Calculated properties

Cu2AgSn (space group Fm-3m) was studied in DFT-r2SCAN, where its ħω_p (intraband, unscreened) equals 7.49 eV, its lowest bulk plasmon energy equals 12.76 eV, its absorptance averaged over the solar spectrum in the opaque limit equals 32 %, its T_lum (film thickness 10 nm) equals 17 % and its mean ε2 over 800–2500 nm (interband only, no Drude term) equals 15.

Ba₃Zn₂In₂ (space group C2/m) was studied in DFT-r2SCAN, where its ħω_p (intraband, unscreened) equals 2.54 eV, its lowest principal unscreened plasma frequency equals 1.17 eV, its lowest bulk plasmon energy equals 9.11 eV, its −Re(ε)/Im(ε) at a wavelength of 633 nm equals 0.56, its absorptance averaged over the solar spectrum in the opaque limit equals 44 % and its T_lum (film thickness 10 nm) equals 43 %.

Fe₂WGa (space group Fm3̄m) was studied in DFT-r2SCAN, where its ħω_p (intraband, unscreened) equals 4.01 eV, its lowest bulk plasmon energy equals 21.34 eV, its absorptance averaged over the solar spectrum in the opaque limit equals 44 %, its T_lum (film thickness 10 nm) equals 20 % and its mean ε2 over 800–2500 nm (interband only, no Drude term) equals 29.

Within DFT-r2SCAN, MgRh4Si6 (space group I-42m) is found to have a ħω_p (intraband, unscreened) of 3.16 eV, a lowest principal unscreened plasma frequency of 1.81 eV, a lowest bulk plasmon energy of 20.46 eV, an absorptance averaged over the solar spectrum in the opaque limit of 56 %, a T_lum (film thickness 10 nm) of 34 % and a spectral width of the hyperbolic regime of 0.00 eV.

Within DFT-r2SCAN, Ti3Al2 (space group R-3m) is found to have a ħω_p (intraband, unscreened) of 3.02 eV, a lowest principal unscreened plasma frequency of 2.94 eV, a lowest bulk plasmon energy of 16.38 eV, an absorptance averaged over the solar spectrum in the opaque limit of 46 %, a T_lum (film thickness 10 nm) of 22 % and a spectral width of the hyperbolic regime of 0.00 eV.

Within DFT-r2SCAN, RhAl2 (space group I4/mmm) is found to have a ħω_p (intraband, unscreened) of 4.65 eV, a lowest principal unscreened plasma frequency of 4.16 eV, a lowest bulk plasmon energy of 1.05 eV, an interband transition threshold of 0.98 eV, an above-plasmon transparency window width of 0.00 eV and an absorptance averaged over the solar spectrum in the opaque limit of 55 %.

Sc4PdZn2Al (space group R-3m) was studied in DFT-r2SCAN, where its ħω_p (intraband, unscreened) equals 3.67 eV, its lowest principal unscreened plasma frequency equals 3.61 eV, its lowest bulk plasmon energy equals 13.16 eV, its −Re(ε)/Im(ε) at a wavelength of 633 nm equals 0.05, its absorptance averaged over the solar spectrum in the opaque limit equals 45 % and its T_lum (film thickness 10 nm) equals 31 %.

Within DFT-r2SCAN, ZrCo₂Si₂ (space group I4/mmm) is found to have a ħω_p (intraband, unscreened) of 4.44 eV, a lowest principal unscreened plasma frequency of 3.73 eV, a lowest bulk plasmon energy of 19.61 eV, an absorptance averaged over the solar spectrum in the opaque limit of 46 %, a T_lum (film thickness 10 nm) of 31 % and a spectral width of the hyperbolic regime of 0.00 eV.

CoPtSe₄ (space group C2/m) was studied in r2SCAN+rVV10, where its ħω_p (intraband, unscreened) equals 3.56 eV, its lowest principal unscreened plasma frequency equals 2.70 eV, its lowest bulk plasmon energy equals 21.59 eV, its absorptance averaged over the solar spectrum in the opaque limit equals 48 %, its T_lum (film thickness 10 nm) equals 22 % and its spectral width of the hyperbolic regime equals 0.00 eV.

Hf2TiCu4Si4 (space group Immm) was studied in DFT-r2SCAN, where its ħω_p (intraband, unscreened) equals 3.47 eV, its lowest principal unscreened plasma frequency equals 3.12 eV, its lowest bulk plasmon energy equals 17.88 eV, its absorptance averaged over the solar spectrum in the opaque limit equals 48 %, its T_lum (film thickness 10 nm) equals 21 % and its spectral width of the hyperbolic regime equals 0.00 eV.

Hf₈C₃N₂ (space group C2/m) was studied in DFT-r2SCAN, where its ħω_p (intraband, unscreened) equals 3.04 eV, its lowest principal unscreened plasma frequency equals 2.62 eV, its absorptance averaged over the solar spectrum in the opaque limit equals 48 %, its T_lum (film thickness 10 nm) equals 27 % and its mean ε2 over 800–2500 nm (interband only, no Drude term) equals 27.

LaZn₂Ga₂ (space group I4/mmm) was studied in DFT-r2SCAN, where its ħω_p (intraband, unscreened) equals 5.11 eV, its lowest principal unscreened plasma frequency equals 5.04 eV, its lowest bulk plasmon energy equals 13.42 eV, its absorptance averaged over the solar spectrum in the opaque limit equals 42 %, its T_lum (film thickness 10 nm) equals 20 % and its spectral width of the hyperbolic regime equals 0.00 eV.

MgIr₂Al (space group P4/mmm) was studied in DFT-r2SCAN, where its ħω_p (intraband, unscreened) equals 7.24 eV, its lowest principal unscreened plasma frequency equals 7.08 eV, its lowest bulk plasmon energy equals 19.75 eV, its absorptance averaged over the solar spectrum in the opaque limit equals 36 %, its T_lum (film thickness 10 nm) equals 33 % and its spectral width of the hyperbolic regime equals 0.00 eV.

Y₅Te₅S₂ (space group C2/m) was studied in r2SCAN+rVV10, where its ħω_p (intraband, unscreened) equals 1.87 eV, its lowest principal unscreened plasma frequency equals 1.04 eV, its lowest bulk plasmon energy equals 16.29 eV, its absorptance averaged over the solar spectrum in the opaque limit equals 73 %, its T_lum (film thickness 10 nm) equals 70 % and its spectral width of the hyperbolic regime equals 0.20 eV.

TaNiSe₅ (space group Cmcm) was studied in r2SCAN+rVV10, where its ħω_p (intraband, unscreened) equals 3.05 eV, its lowest principal unscreened plasma frequency equals 0.76 eV, its lowest bulk plasmon energy equals 20.58 eV, its absorptance averaged over the solar spectrum in the opaque limit equals 52 %, its T_lum (film thickness 10 nm) equals 37 % and its spectral width of the hyperbolic regime equals 0.66 eV.

Ba2PtAg (space group P21/m) was studied in DFT-r2SCAN, where its ħω_p (intraband, unscreened) equals 3.34 eV, its lowest principal unscreened plasma frequency equals 3.02 eV, its lowest bulk plasmon energy equals 5.95 eV, its −Re(ε)/Im(ε) at a wavelength of 633 nm equals 0.01, its absorptance averaged over the solar spectrum in the opaque limit equals 55 % and its T_lum (film thickness 10 nm) equals 43 %.

YSi (yttrium monosilicide) (space group Cmcm) was studied in DFT-r2SCAN, where its ħω_p (intraband, unscreened) equals 3.24 eV, its lowest principal unscreened plasma frequency equals 2.59 eV, its lowest bulk plasmon energy equals 14.98 eV, its absorptance averaged over the solar spectrum in the opaque limit equals 52 %, its T_lum (film thickness 10 nm) equals 31 % and its spectral width of the hyperbolic regime equals 0.00 eV.

ZrRh₄Zn₂Sn (space group P4/mmm) was studied in DFT-r2SCAN, where its ħω_p (intraband, unscreened) equals 3.26 eV, its lowest principal unscreened plasma frequency equals 3.08 eV, its lowest bulk plasmon energy equals 16.34 eV, its absorptance averaged over the solar spectrum in the opaque limit equals 47 %, its T_lum (film thickness 10 nm) equals 17 % and its spectral width of the hyperbolic regime equals 0.00 eV.

Sc₂Pt₂Ga (space group Immm) was studied in DFT-r2SCAN, where its ħω_p (intraband, unscreened) equals 4.29 eV, its lowest principal unscreened plasma frequency equals 2.44 eV, its lowest bulk plasmon energy equals 12.84 eV, its absorptance averaged over the solar spectrum in the opaque limit equals 46 %, its T_lum (film thickness 10 nm) equals 35 % and its spectral width of the hyperbolic regime equals 0.00 eV.

Ni₉InSi₂ (space group P4/mmm) was studied in DFT-r2SCAN, where its ħω_p (intraband, unscreened) equals 2.50 eV, its lowest principal unscreened plasma frequency equals 2.07 eV, its lowest bulk plasmon energy equals 18.33 eV, its −Re(ε)/Im(ε) at a wavelength of 633 nm equals 0.54, its absorptance averaged over the solar spectrum in the opaque limit equals 33 % and its T_lum (film thickness 10 nm) equals 21 %.

Within DFT-r2SCAN, MoCoZn₂ (space group P4mm) is found to have a ħω_p (intraband, unscreened) of 4.56 eV, a lowest principal unscreened plasma frequency of 3.34 eV, a lowest bulk plasmon energy of 15.42 eV, an absorptance averaged over the solar spectrum in the opaque limit of 42 %, a T_lum (film thickness 10 nm) of 15 % and a spectral width of the hyperbolic regime of 0.00 eV.

Within DFT-r2SCAN, Y5Sc (space group P-62m) is found to have a ħω_p (intraband, unscreened) of 2.57 eV, a lowest principal unscreened plasma frequency of 2.08 eV, a lowest bulk plasmon energy of 11.90 eV, an absorptance averaged over the solar spectrum in the opaque limit of 45 %, a T_lum (film thickness 10 nm) of 25 % and a spectral width of the hyperbolic regime of 0.00 eV.

Within DFT-r2SCAN, La₂Rh₃ZnSb₄ (space group P4̄m2) is found to have a ħω_p (intraband, unscreened) of 3.93 eV, a lowest principal unscreened plasma frequency of 2.56 eV, a lowest bulk plasmon energy of 14.85 eV, an absorptance averaged over the solar spectrum in the opaque limit of 48 %, a T_lum (film thickness 10 nm) of 31 % and a spectral width of the hyperbolic regime of 0.00 eV.

TiCuGa (space group Cmcm) was studied in DFT-r2SCAN, where its ħω_p (intraband, unscreened) equals 3.62 eV, its lowest principal unscreened plasma frequency equals 2.18 eV, its lowest bulk plasmon energy equals 15.72 eV, its absorptance averaged over the solar spectrum in the opaque limit equals 45 %, its T_lum (film thickness 10 nm) equals 19 % and its spectral width of the hyperbolic regime equals 0.00 eV.